GGA-PBEsol gives V$_8$Au (I4/mmm) (biaxially strained by -1% in the (001) plane) a DOS within ~0.2 eV of E$_F$ of 0.978 states/eV per atom, an energy relative to the unstrained structure of 2.486 meV per atom and a mean in-plane stress (negative in compression) of -3.062 GPa.

r²SCAN gives Ge$_3$S$_2$Se$_4$ (P$\bar{3}$m1) a DOS within ~0.2 eV of E$_F$ of 0.131 states/eV per atom.

HSE12s gives TaNbVN$_3$ (Cm) a DOS within ~0.2 eV of E$_F$ of 0.040 states/eV per atom.

r²SCAN predicts that TiAgAl5 (P4/mmm) has a DOS within ~0.2 eV of E$_F$ of 0.366 states/eV per atom.

HSE predicts that W$_2$Rh$_3$Zn (P4/mmm) has a DOS within ~0.2 eV of E$_F$ of 0.398 states/eV per atom.

GGA-PBEsol predicts that ScCo$_3$C (Pm$\bar{3}$m) has a DOS within ~0.2 eV of E$_F$ of 0.446 states/eV per atom, a modulus of rigidity (Hill average) of 108.8 GPa, an aggregate Young's modulus Y (VRH) of 282.7 GPa, a C11 of 433.7 GPa, a C12 of 136.0 GPa and a C44 of 87.97 GPa.

TM gives hexagonal YPdAl (P-62m) (remark: doubtful: the average over energy may be far from the value at the Fermi level itself, and can even change the other way) a DOS within ~0.2 eV of E$_F$ of 0.676 states/eV per atom.

vdW-DF3-opt1 predicts that Nb$_2$MoRu (Fm$\bar{3}$m) has a DOS within ~0.2 eV of E$_F$ of 0.567 states/eV per atom and an average band velocity magnitude at E$_F$ of 3.613 10⁵ m/s.

r2SCAN+D3(BJ)+SOC predicts that Ta$_2$Mo$_3$ (I4/mmm) has a DOS within ~0.2 eV of E$_F$ of 0.516 states/eV per atom.

HSE predicts that Rh$_3$Al (I4/mmm) has a DOS within ~0.2 eV of E$_F$ of 0.366 states/eV per atom and an average band velocity magnitude at E$_F$ of 3.694 10⁵ m/s.

HSE gives TiPtGe (P-6m2) a DOS within ~0.2 eV of E$_F$ of 0.241 states/eV per atom, a modulus of rigidity (Hill average) of 72.46 GPa, an aggregate Young's modulus Y (VRH) of 192.8 GPa, a C11 of 325.6 GPa, a C12 of 205.6 GPa and a C13 of 103.9 GPa.

r²SCAN predicts that SrMgCu$_2$Zn$_2$ (P$\bar{3}$m1) has a DOS within ~0.2 eV of E$_F$ of 0.428 states/eV per atom.

AM05 gives LaCoAl$_5$ (P4/mmm) a DOS within ~0.2 eV of E$_F$ of 0.282 states/eV per atom.

SCAN gives MoSi2-type Cr$_2$Al (uniaxial strain ∥ [100]: +2%, transverse dimensions constant) a DOS within ~0.2 eV of E$_F$ of 0.736 states/eV per atom, an average band velocity magnitude at E$_F$ of 3.181 10⁵ m/s, an energy relative to the unstrained structure of 5.767 meV per atom and a stress along the uniaxial loading direction (positive for tension) of 7.218 GPa.

r²SCAN predicts that Nb$_3$W$_2$Mo (P2/m) (+0.75% uniaxial deformation along [001]) has a DOS within ~0.2 eV of E$_F$ of 0.621 states/eV per atom, an energy relative to the unstrained structure of 0.638 meV per atom and a stress along the uniaxial loading direction (positive for tension) of 1.569 GPa.

r2SCAN-L gives Ti$_6$InSb$_2$ (P$\bar{6}$2m) a DOS within ~0.2 eV of E$_F$ of 0.575 states/eV per atom.

optB88-vdW gives sodium ozonide (P2$_1$) (at p = 20 GPa) (remark: doubtful: the cell's symmetry or starting geometry may have kept it from a lower structure) a DOS within ~0.2 eV of E$_F$ of 0.556 states/eV per atom.

GGA-PBEsol gives LaNiAl$_4$Ge$_2$ (R$\bar{3}$m) (biaxially strained by +1% in the (0001) plane) a DOS within ~0.2 eV of E$_F$ of 0.241 states/eV per atom, an energy relative to the unstrained structure of 2.212 meV per atom and a mean in-plane stress (negative in compression) of 1.812 GPa.

r²SCAN predicts that tungsten diphosphide (C2/m) (-3% uniaxial deformation along [100]) has a DOS within ~0.2 eV of E$_F$ of 0.259 states/eV per atom, an energy relative to the unstrained structure of 17.36 meV per atom and a stress along the uniaxial loading direction (positive for tension) of -12.88 GPa.

LDA predicts that VWIrPt (Pmmm) (lattice fixed to that of VWIrNi) has a DOS within ~0.2 eV of E$_F$ of 0.484 states/eV per atom and an average band velocity magnitude at E$_F$ of 6.359 10⁵ m/s.

MS0 predicts that Mg$_6$Bi$_2$N (Fm$\bar{3}$m) has a DOS within ~0.2 eV of E$_F$ of 0.300 states/eV per atom.

LDA gives LiBaTlSb2 (I-4m2) (on the lattice of LiBaInSb2) a DOS within ~0.2 eV of E$_F$ of 0.188 states/eV per atom.

optB88-vdW gives HgGeSb$_2$ (R$\bar{3}$m) a DOS within ~0.2 eV of E$_F$ of 0.550 states/eV per atom and an average band velocity magnitude at E$_F$ of 9.471 10⁵ m/s.

rSCAN predicts that ordered Hf$_{0.5}$Ti$_{0.5}$Zn (Fm$\bar{3}$m) has a DOS within ~0.2 eV of E$_F$ of 0.324 states/eV per atom and an average band velocity magnitude at E$_F$ of 2.878 10⁵ m/s.

HSE predicts that V$_6$AlSb (Pm$\bar{3}$) has a DOS within ~0.2 eV of E$_F$ of 1.210 states/eV per atom.

HISS predicts that Ti$_2$ZrMoC$_4$ (Pmmm) has a DOS within ~0.2 eV of E$_F$ of 0.276 states/eV per atom.

rVV10 predicts that GeSbTe3 (R3m) (-1.6% uniaxial strain along [1-100]) has a DOS within ~0.2 eV of E$_F$ of 0.606 states/eV per atom, an energy relative to the unstrained structure of 0.808 meV per atom and a stress along the uniaxial loading direction (positive for tension) of -0.497 GPa.

vdW-DF3-opt2 predicts that Zr$_4$NiGa (I422) has a DOS within ~0.2 eV of E$_F$ of 1.127 states/eV per atom.

r²SCAN gives ScRh$_2$NiB (P4/mmm) (biaxially strained by +3% in the (110) plane) a DOS within ~0.2 eV of E$_F$ of 0.062 states/eV per atom, an energy relative to the unstrained structure of 24.06 meV per atom and a mean in-plane stress (negative in compression) of 9.568 GPa.

LDA predicts that TaN$_2$F$_4$ (P$\bar{1}$) (+1.5% uniaxial deformation along [001]) has a DOS within ~0.2 eV of E$_F$ of 0.667 states/eV per atom.

BEEF-vdW gives Zr2Au3In2 (R-3m) a DOS within ~0.2 eV of E$_F$ of 0.730 states/eV per atom.

r2SCAN-L gives AgAl (Pnma) a DOS within ~0.2 eV of E$_F$ of 0.264 states/eV per atom.